Relaxed structures from a DFT study of SiHI2 adsorbed on Si-terminated tetragonal MoSi2(112) precovered with 14.5 F per nm²

They can include metastable forms and reference structures, such as a clean host or a free molecule. Learned potentials proposed many of the starting structures, and made any amorphous part.

A slab (F18HI2Mo24Si61), relaxed in rev-vdW-DF2 with the first 48 atoms held:
106
Lattice="12.8556 0 0 -3.222 9.6417 0 0 0 25" pbc="T T F"
Si 3.178 3.18 6
Si 9.606 3.18 6
Si -0.039 6.394 6
Si 6.389 6.394 6
Si 3.172 9.608 6
Si 9.6 9.608 6
Si 5.609 2.397 6.673
Si 12.036 2.397 6.673
Si 2.392 5.611 6.673
Si 8.82 5.611 6.673
Si -0.825 8.825 6.673
Si 5.603 8.825 6.673
Mo 1.581 1.583 7.321
Mo 8.009 1.583 7.321
Mo 4.793 4.797 7.321
Mo 11.22 4.797 7.321
Mo 1.576 8.011 7.321
Mo 8.004 8.011 7.321
Si 3.982 0.769 7.968
Si 10.41 0.769 7.968
Si 0.765 3.983 7.968
Si 7.193 3.983 7.968
Si 3.977 7.197 7.968
Si 10.404 7.197 7.968
Si 3.196 3.199 8.641
Si 9.624 3.199 8.641
Si -0.02 6.413 8.641
Si 6.407 6.413 8.641
Si 3.191 9.627 8.641
Si 9.619 9.627 8.641
Mo 5.597 2.385 9.289
Mo 12.024 2.385 9.289
Mo 2.38 5.599 9.289
Mo 8.808 5.599 9.289
Mo -0.836 8.813 9.289
Mo 5.591 8.813 9.289
Si 1.57 1.571 9.937
Si 7.997 1.571 9.937
Si 4.781 4.785 9.937
Si 11.209 4.785 9.937
Si 1.564 7.999 9.937
Si 7.992 7.999 9.937
Si 4 0.787 10.609
Si 10.428 0.787 10.609
Si 0.784 4.001 10.609
Si 7.212 4.001 10.609
Si 3.995 7.215 10.609
Si 10.423 7.215 10.609
Mo 3.195 3.199 11.243
Mo 9.609 3.17 11.2
Mo 6.38 6.391 11.213
Mo 3.178 9.598 11.208
Mo 9.599 9.613 11.234
Mo -0.031 6.42 11.299
Si 5.567 2.378 11.88
Si 5.586 8.718 11.931
Si 11.979 2.38 12.018
Si 8.749 5.536 12.044
Si 2.414 5.581 11.957
Si -0.886 8.826 12.037
Si 7.998 1.556 12.416
Si 8 8.014 12.434
Si 1.598 1.63 12.475
Si 11.185 4.809 12.47
Si 1.649 8.07 12.524
Si 4.89 4.856 12.643
Mo 4.048 0.841 13.154
Mo 10.381 0.801 13.198
Mo 7.232 3.845 13.164
Mo 0.825 4.075 13.166
Mo 3.963 7.207 13.251
Mo 10.378 7.271 13.254
Si -0.329 6.188 13.922
Si 2.887 2.879 14.071
Si 2.849 9.353 14.286
Si 8.731 9.025 14.443
Si 5.301 9.199 14.403
Si 5.661 2.424 14.465
Si 8.801 2.487 14.496
Si 2.314 5.663 14.615
Si 11.367 2.155 15.022
F -0.027 2.96 14.952
F 9.237 6.136 15.036
F 0.677 7.145 14.958
F -0.069 9.574 15.017
Si 7.862 5.175 15.113
Si -1.509 8.726 15.07
F 10.464 3.595 15.224
F 0.814 0.498 15.273
Si 4.921 6.415 15.388
F 6.723 6.554 15.495
F 2.722 2.729 15.687
F 4.921 4.837 15.784
F 2.504 9.081 15.853
F 8.498 2.111 16.035
F 8.485 8.544 15.96
F 5.594 9.112 15.989
F 5.614 2.28 16.065
F 11.42 1.662 16.534
F 7.973 4.74 16.643
F -1.465 8.2 16.569
F 4.567 7.004 16.829
Si 1.915 5.677 17.072
I -0.491 5.143 17.348
H 2.036 7.099 17.487
I 3.169 4.267 18.613

A slab (F18HI2Mo24Si61), relaxed in rev-vdW-DF2 with the first 48 atoms held:
106
Lattice="12.8556 0 0 -3.222 9.6417 0 0 0 25" pbc="T T F"
Si 3.178 3.18 6
Si 9.606 3.18 6
Si -0.039 6.394 6
Si 6.389 6.394 6
Si 3.172 9.608 6
Si 9.6 9.608 6
Si 5.609 2.397 6.673
Si 12.036 2.397 6.673
Si 2.392 5.611 6.673
Si 8.82 5.611 6.673
Si -0.825 8.825 6.673
Si 5.603 8.825 6.673
Mo 1.581 1.583 7.321
Mo 8.009 1.583 7.321
Mo 4.793 4.797 7.321
Mo 11.22 4.797 7.321
Mo 1.576 8.011 7.321
Mo 8.004 8.011 7.321
Si 3.982 0.769 7.968
Si 10.41 0.769 7.968
Si 0.765 3.983 7.968
Si 7.193 3.983 7.968
Si 3.977 7.197 7.968
Si 10.404 7.197 7.968
Si 3.196 3.199 8.641
Si 9.624 3.199 8.641
Si -0.02 6.413 8.641
Si 6.407 6.413 8.641
Si 3.191 9.627 8.641
Si 9.619 9.627 8.641
Mo 5.597 2.385 9.289
Mo 12.024 2.385 9.289
Mo 2.38 5.599 9.289
Mo 8.808 5.599 9.289
Mo -0.836 8.813 9.289
Mo 5.591 8.813 9.289
Si 1.57 1.571 9.937
Si 7.997 1.571 9.937
Si 4.781 4.785 9.937
Si 11.209 4.785 9.937
Si 1.564 7.999 9.937
Si 7.992 7.999 9.937
Si 4 0.787 10.609
Si 10.428 0.787 10.609
Si 0.784 4.001 10.609
Si 7.212 4.001 10.609
Si 3.995 7.215 10.609
Si 10.423 7.215 10.609
Mo 9.596 3.18 11.23
Mo -0.034 6.394 11.229
Mo 6.378 6.388 11.219
Mo 3.175 9.602 11.232
Mo 3.189 3.187 11.26
Mo 9.614 9.62 11.298
Si 2.315 5.61 11.892
Si 5.617 2.307 11.969
Si 11.972 2.395 12.024
Si 8.74 5.555 12.041
Si -0.827 8.779 12.016
Si 5.541 8.761 12.033
Si 4.797 4.781 12.357
Si 11.225 4.812 12.449
Si 1.633 1.619 12.522
Si 8.03 1.603 12.457
Si 1.596 8.02 12.46
Si 7.981 7.998 12.474
Mo 4.046 0.788 13.164
Mo 10.41 0.817 13.214
Mo 0.827 4.027 13.159
Mo 3.96 7.137 13.235
Mo -2.406 7.212 13.201
Mo 7.131 3.999 13.273
Si 9.372 9.392 13.837
Si 3.142 3.114 13.893
Si -0.451 5.846 14.281
Si 2.607 9.082 14.371
Si 8.829 2.646 14.476
Si 2.491 5.5 14.507
Si 5.372 5.471 14.532
Si 5.404 2.56 14.657
F 2.966 0.048 15.041
Si 11.416 2.154 15.047
F -0.006 2.997 15.04
F 9.565 6.127 14.992
Si -1.131 8.284 15.038
Si 5.037 8.369 15.049
F 6.441 9.262 15.02
F 7.319 0.273 15.113
Si 8.045 5.437 15.1
F 0.363 7.338 15.12
F 0.454 0.452 15.186
F 10.424 3.581 15.169
F 7.328 6.9 15.373
F -0.827 5.382 15.791
F 2.124 8.78 15.889
F 8.571 2.184 16.006
F 5.176 5.377 16.135
F 2.282 5.606 16.099
F 11.363 1.679 16.563
F 8.128 4.863 16.59
F 4.989 8.044 16.603
F -1.567 8.151 16.558
Si 5.157 2.513 17.081
I 2.665 2.472 17.224
H 5.601 3.776 17.708
I 6.154 0.797 18.502

A slab (F18HI2Mo24Si61), relaxed in rev-vdW-DF2 with the first 48 atoms held:
106
Lattice="12.8556 0 0 -3.222 9.6417 0 0 0 25" pbc="T T F"
Si 3.178 3.18 6
Si 9.606 3.18 6
Si -0.039 6.394 6
Si 6.389 6.394 6
Si 3.172 9.608 6
Si 9.6 9.608 6
Si 5.609 2.397 6.673
Si 12.036 2.397 6.673
Si 2.392 5.611 6.673
Si 8.82 5.611 6.673
Si -0.825 8.825 6.673
Si 5.603 8.825 6.673
Mo 1.581 1.583 7.321
Mo 8.009 1.583 7.321
Mo 4.793 4.797 7.321
Mo 11.22 4.797 7.321
Mo 1.576 8.011 7.321
Mo 8.004 8.011 7.321
Si 3.982 0.769 7.968
Si 10.41 0.769 7.968
Si 0.765 3.983 7.968
Si 7.193 3.983 7.968
Si 3.977 7.197 7.968
Si 10.404 7.197 7.968
Si 3.196 3.199 8.641
Si 9.624 3.199 8.641
Si -0.02 6.413 8.641
Si 6.407 6.413 8.641
Si 3.191 9.627 8.641
Si 9.619 9.627 8.641
Mo 5.597 2.385 9.289
Mo 12.024 2.385 9.289
Mo 2.38 5.599 9.289
Mo 8.808 5.599 9.289
Mo -0.836 8.813 9.289
Mo 5.591 8.813 9.289
Si 1.57 1.571 9.937
Si 7.997 1.571 9.937
Si 4.781 4.785 9.937
Si 11.209 4.785 9.937
Si 1.564 7.999 9.937
Si 7.992 7.999 9.937
Si 4 0.787 10.609
Si 10.428 0.787 10.609
Si 0.784 4.001 10.609
Si 7.212 4.001 10.609
Si 3.995 7.215 10.609
Si 10.423 7.215 10.609
Mo 9.605 3.181 11.224
Mo -0.026 6.408 11.204
Mo 6.383 6.396 11.236
Mo 3.186 9.614 11.21
Mo 9.599 9.614 11.226
Mo 3.191 3.188 11.256
Si 2.317 5.636 11.906
Si 5.599 2.291 12.016
Si 11.993 2.382 12.033
Si 8.78 5.567 12.045
Si -0.848 8.77 11.957
Si 5.559 8.765 11.96
Si 8.028 1.605 12.424
Si 1.635 8.077 12.449
Si 1.621 1.611 12.489
Si 4.793 4.78 12.471
Si -1.583 4.851 12.479
Si 8.042 8.04 12.469
Mo 3.93 0.765 13.168
Mo 10.399 0.795 13.244
Mo 7.192 3.984 13.243
Mo 0.825 4.054 13.151
Mo -2.411 7.245 13.185
Mo 4.002 7.167 13.223
Si 3.053 3.018 13.941
Si -0.346 6.072 14.312
Si 9.052 9.121 14.405
Si 8.833 2.528 14.474
Si 2.564 5.453 14.47
Si 5.691 5.876 14.485
Si -1.084 8.988 14.522
Si 5.346 2.889 14.596
Si 5.654 8.952 14.581
F 0.774 0.592 14.943
F 0.789 7.225 14.851
F -0.03 3.023 14.981
F 9.634 6.122 15.011
F 1.751 9.568 15.011
Si 11.392 2.157 15.057
Si 8.223 5.258 15.05
Si 3.009 8.451 15.056
F 7.3 0.204 15.202
F 10.461 3.585 15.242
F 7.276 6.724 15.172
F -0.764 5.584 15.796
F 8.816 8.621 15.921
F 8.524 2.19 16.027
F 5.284 5.567 16.027
F 2.446 5.426 16.074
F 5.949 8.595 16.125
F -0.788 8.793 16.093
F 11.488 1.701 16.581
F 8.196 4.864 16.593
F 2.917 8.012 16.576
Si 5.045 2.69 17.019
I 2.581 2.374 17.105
H 5.314 3.997 17.659
I 6.182 1.071 18.438

A slab (F18Mo24Si60), relaxed in rev-vdW-DF2 with the first 48 atoms held:
102
Lattice="12.8556 0 0 -3.222 9.6417 0 0 0 25" pbc="T T F"
Si 3.178 3.18 6
Si 9.606 3.18 6
Si -0.039 6.394 6
Si 6.389 6.394 6
Si 3.172 9.608 6
Si 9.6 9.608 6
Si 5.609 2.397 6.673
Si 12.036 2.397 6.673
Si 2.392 5.611 6.673
Si 8.82 5.611 6.673
Si -0.825 8.825 6.673
Si 5.603 8.825 6.673
Mo 1.581 1.583 7.321
Mo 8.009 1.583 7.321
Mo 4.793 4.797 7.321
Mo 11.22 4.797 7.321
Mo 1.576 8.011 7.321
Mo 8.004 8.011 7.321
Si 3.982 0.769 7.968
Si 10.41 0.769 7.968
Si 0.765 3.983 7.968
Si 7.193 3.983 7.968
Si 3.977 7.197 7.968
Si 10.404 7.197 7.968
Si 3.196 3.199 8.641
Si 9.624 3.199 8.641
Si -0.02 6.413 8.641
Si 6.407 6.413 8.641
Si 3.191 9.627 8.641
Si 9.619 9.627 8.641
Mo 5.597 2.385 9.289
Mo 12.024 2.385 9.289
Mo 2.38 5.599 9.289
Mo 8.808 5.599 9.289
Mo -0.836 8.813 9.289
Mo 5.591 8.813 9.289
Si 1.57 1.571 9.937
Si 7.997 1.571 9.937
Si 4.781 4.785 9.937
Si 11.209 4.785 9.937
Si 1.564 7.999 9.937
Si 7.992 7.999 9.937
Si 4 0.787 10.609
Si 10.428 0.787 10.609
Si 0.784 4.001 10.609
Si 7.212 4.001 10.609
Si 3.995 7.215 10.609
Si 10.423 7.215 10.609
Mo 9.591 3.183 11.238
Mo -0.033 6.4 11.237
Mo 6.377 6.383 11.23
Mo 3.175 9.602 11.245
Mo 3.193 3.184 11.253
Mo 9.617 9.617 11.303
Si 5.632 2.311 11.862
Si 2.31 5.617 11.894
Si 11.971 2.394 12.018
Si 8.75 5.564 12.013
Si -0.83 8.776 11.996
Si 5.542 8.752 12.043
Si 4.782 4.792 12.377
Si 1.625 1.618 12.52
Si 8.038 1.585 12.465
Si 11.221 4.811 12.454
Si 1.603 8.021 12.473
Si 7.979 7.995 12.483
Mo 0.816 4.029 13.145
Mo 4.052 0.792 13.187
Mo 10.417 0.818 13.216
Mo -2.4 7.216 13.204
Mo 7.141 4.004 13.301
Mo 3.954 7.135 13.271
Si 3.13 3.162 13.817
Si 9.374 9.387 13.842
Si 5.449 2.522 14.309
Si -0.448 5.855 14.271
Si 2.599 9.052 14.429
Si 8.894 2.655 14.451
Si 2.493 5.47 14.534
Si 5.363 5.469 14.574
F 9.556 6.155 15.006
Si -1.122 8.292 15.05
F 6.455 9.252 15.037
F 2.935 0.087 15.069
F 7.328 0.264 15.143
Si 11.45 2.145 15.052
F 0.022 2.991 15.052
F 0.38 7.372 15.132
Si 5.044 8.376 15.073
F 0.429 0.445 15.208
F 10.454 3.586 15.151
Si 8.06 5.43 15.156
F 7.292 6.859 15.461
F -0.813 5.402 15.786
F 8.598 2.191 15.97
F 2.117 8.863 15.966
F 5.176 5.162 16.149
F 2.284 5.461 16.13
F 11.361 1.684 16.568
F 8.185 4.833 16.627
F 4.989 8.017 16.618
F -1.57 8.148 16.564
